Computed values

Within B3LYP-D4/C-PCM, the second transition state in the aqueous cleavage of the Si-O bond of Si(OH)3-OAs(OH)2 (a cluster model of arsenic-doped oxide) by HF with H3PO4 (3 further explicit waters, etchant at 1 mol/L, its parts already together, associative path; at this point: H transfer) is found to have a distance between the central Si and the leaving O of 1.812 Å and a magnitude of the imaginary frequency ν‡ of 696 cm-1. Within B3LYP-D4/C-PCM, the intermediate in the aqueous cleavage of the Si-O bond of Si(OH)3-OH by water (helped by ethylenediamine) (3 further explicit waters, etchant at 1 mol/L, associative path; at this point: adduct) is found to have a distance between the central Si and the leaving O of 1.683 Å. Within B3LYP-D4/C-PCM, the second transition state in the aqueous cleavage of the Si-O bond of Si(CH3)(OH)2-OSiH3 (a cluster model of a low-k organosilicate) by water (2 further explicit waters, in pure water, associative path; at this point: H transfer) is found to have a distance between the central Si and the leaving O of 1.798 Å and a magnitude of the imaginary frequency ν‡ of 200 cm-1. the earliest intermediate in the water-mediated cleavage of the Si-O bond joining Si(OSiH$_{3}$)(OH)$_{2}$ to OSiH$_{3}$ (a SiO$_{2}$ cluster model) in water (4 further explicit waters, in pure water, associative path; at this point: adduct) was studied in B3LYP-D4/C-PCM, where its distance between the central Si and the leaving O equals 1.726 Å. Within B3LYP-D4/C-PCM, the second intermediate in the aqueous cleavage of the Si-O bond of Si(OH)3-OAl(OH)3⁻ (a cluster model of a silicate of Al) by F⁻ (3 further explicit waters, etchant at 1 mol/L, associative path; at this point: adduct) (remark: continuum solvation is poor at so high a charge) is found to have a distance between the central Si and the leaving O of 1.829 Å, a new-bond length d(Si–F) of 1.730 Å and a ∠(new ligand–central atom–leaving group) of 176 °. the first intermediate in the aqueous cleavage of the Si-O bond of Si(OH)2-O in the ring Si(OH)2O(SiH2O)4 (a cluster model of SiO2) by HF2⁻ with NH4⁺ (3 further explicit waters, etchant at 1 mol/L, its parts already together, associative path; at this point: adduct) was studied in B3LYP-D4/C-PCM, where its distance between the central Si and the leaving O equals 1.789 Å, its new-bond length d(Si–F) equals 1.709 Å and its ∠(new ligand–central atom–leaving group) equals 177 °.